First-principles data

Calculations on NdInVN3 [Pca21] with DFT (r2SCAN) (remark: 4f levels left out) yield a calculated energy gap of 0.00 eV.

Calculations on ordered NbAs0.5P0.5 [Pmn21, #31] with DFT (PBEsol) yield a D_calc of 7.27 g/cm^3, an energy above the convex hull of competing phases of 122 meV/atom and a N(EF) of 0.38 per eV per atom.